Computed values

crystal & space group & system & theory & remark & net moment [μB per atom] \\
\hline
W5Co & Cmmm & -2.25% uniaxial strain along [100] & BEEF-vdW & - & 0.27 \\
orthorhombic PuRuB$_{4}$ & Cmmm & - & GGA-PBEsol & not the ground state & 0.75 \\
tetragonal Li$_{2}$MnCl$_{4}$ & I$\bar{4}$2m & +1.6% biaxial strain parallel to (001) & HSE & - & 0.71 \\
triclinic C$_{14}$H$_{12}$CoN$_{2}$O$_{10}$ & P$\bar{1}$ & P = 4 GPa & LC-ωPBE & - & 0.08 \\
Hf2VTiO8 & C222 & - & r²SCAN & - & 0.08 \\
tetragonal Ti$_{2}$CrIr$_{2}$NiIn$_{2}$ & P$\bar{4}$m2 & - & PBEsol+SOC & - & 0.15 \\
YCrO3 & Pnma & +0.8% uniaxial strain along [100] & r²SCAN+rVV10 & not the ground state & 0.60 \\
trigonal Gd$_{2}$CN$_{2}$O$_{2}$ & P$\bar{3}$m1 & at the lattice parameters of Nd$_{2}$CN$_{2}$O$_{2}$ & HSE & - & 2.00 \\
hexagonal FePb & P6/mmm & - & LDA & - & 1.01 \\
Co3Ni2AgIn2 & R3m & - & BEEF-vdW & - & 0.62 \\
cubic Mo$_{4}$GaTe$_{4}$Se$_{4}$ & F$\bar{4}$3m & -0.75% biaxial strain parallel to (001) & TM & doubtful: the smearing may have much effect on the result & 0.07 \\
tetragonal Fe$_{4}$Pt$_{5}$Ni & P4/mmm & - & optPBE-vdW & - & 1.39 \\
orthorhombic Fe$_{5}$Al$_{6}$ & Immm & +1% biaxial strain parallel to (010), zero out-of-plane strain & GGA-PBEsol & - & 0.39 \\
tetragonal CrPt & P4/mmm & -1% [001] uniaxial strain & GGA-PBEsol & - & 0.00 \\
trigonal NbV$_{2}$Se$_{4}$Te$_{2}$ & P3m1 & ferromagnetic order & r²SCAN+D3(BJ) & - & 0.13 \\
orthorhombic Tl$_{2}$MnFCl$_{3}$ & Immm & - & GGA-PBEsol & not the ground state & 0.71 \\
MnRh2Ga & Fm-3m & - & AM05 & - & 1.03 \\
Ca3MgFe2O9 & P-3m1 & - & r²SCAN & - & 0.00 \\
rhombohedral NbNi$_{4}$ & R$\bar{3}$m & - & r²SCAN+rVV10 & - & 0.52 \\
orthorhombic Ta$_{2}$W$_{6}$NbCo & Amm2 & - & GGA-PBEsol & - & 0.18 \\
orthorhombic Mn$_{3}$Al$_{5}$ & Cmmm & +1.5% biaxial strain parallel to (001) & MS-PBEl & - & 0.00 \\
rhombohedral Ag$_{3}$Mn$_{3}$VS$_{8}$ & R$\bar{3}$m & - & GGA-PBEsol & - & 0.79 \\
Co2Al3 & I4/mmm & - & vdW-DF-C09 & - & 0.13 \\
monoclinic Co$_{8}$BC$_{3}$ & C2/m & antiferromagnetic order between adjacent (010) planes & HSE12 & doubtful & 0.04 \\